Mo replacing Ni at a (110) twin boundary in NiSi (MnP-type), 1.47 solute atoms/nm² by r2SCAN + Landauer transport (remark: this method missed its lab check on pure metals' clean boundaries; may not be converged) -> specific resistance added to the clean boundary's 0.43 fΩ m², specific resistance 1.60 fΩ m², mean electron reflection probability 49.2 %, Landauer conductance per area 0.3076 ×10¹⁵ S/m²
bcc Mo Σ3 (111)[1-10] symmetric tilt GB with Si at the boundary, substitutional solute on the Mo site, 2.91 atoms nm⁻² by PBEsol + Landauer transport (remark: the same calculation in r2SCAN missed its lab check on pure metals' clean boundaries) -> specific resistance added to the clean boundary's 0.169 fΩ m², specific resistance 0.938 fΩ m², mean electron reflection probability 54.0 %, Landauer conductance per area 0.5758 ×10¹⁵ S/m²
Cu at a (10-13)[1-210] STGB in hcp Ru, substitutional solute on the Ru site, 2.25 atoms nm⁻² by LAK + Landauer transport (remark: the same calculation in r2SCAN missed its lab check on pure metals' clean boundaries; may not be converged) -> specific resistance added to the clean boundary's 0.097 fΩ m², specific resistance 0.416 fΩ m², mean electron reflection probability 42.3 %, Landauer conductance per area 1.018 ×10¹⁵ S/m²
Al substituting for Sc at the Σ3 (112)[1-10] symmetric tilt grain boundary in L12 Al3Sc, 0.61 solute atoms/nm² by PBEsol + Landauer transport (remark: the same calculation in r2SCAN missed its lab check on pure metals' clean boundaries; may not be converged) -> specific resistance added to the clean boundary's 0.060 fΩ m², specific resistance 1.79 fΩ m², mean electron reflection probability 50.3 %, Landauer conductance per area 0.2804 ×10¹⁵ S/m²
substitutional S on the Ni site at the Σ7(321)[-111] symmetric tilt grain boundary in CsCl-type NiAl, 1.09 solute atoms/nm² by LAK + Landauer transport (remark: the same calculation in r2SCAN missed its lab check on pure metals' clean boundaries; may not be converged) -> specific resistance added to the clean boundary's 0.272 fΩ m², specific resistance 1.06 fΩ m², mean electron reflection probability 52.6 %, Landauer conductance per area 0.4947 ×10¹⁵ S/m²
P on the Ru site at the Σ3 (111)[1-10] symmetric tilt grain boundary of CsCl-type RuAl, 3.24 solute atoms/nm² by PBEsol + Landauer transport (remark: the same calculation in r2SCAN missed its lab check on pure metals' clean boundaries; may not be converged) -> specific resistance added to the clean boundary's 0.5 fΩ m², specific resistance 2.00 fΩ m², mean electron reflection probability 73.5 %, Landauer conductance per area 0.3675 ×10¹⁵ S/m²
O at the Σ9 (221)[1-10] symmetric tilt grain boundary in fcc Cu, interstitial, 2.61 solute atoms/nm² by LAK + Landauer transport (remark: the same calculation in r2SCAN missed its lab check on pure metals' clean boundaries) -> specific resistance added to the clean boundary's 0.278 fΩ m², specific resistance 0.531 fΩ m², mean electron reflection probability 37.7 %, Landauer conductance per area 0.7093 ×10¹⁵ S/m²
O interstitial at a (011) twin boundary in C54-phase TiSi2, 0.88 solute atoms nm⁻², cell setting with a shortest and c longest by r2SCAN + Landauer transport (remark: this method missed its lab check on pure metals' clean boundaries) -> specific resistance added to the clean boundary's 0.214 fΩ m², specific resistance 1.04 fΩ m², mean electron reflection probability 38.8 %, Landauer conductance per area 0.3743 ×10¹⁵ S/m²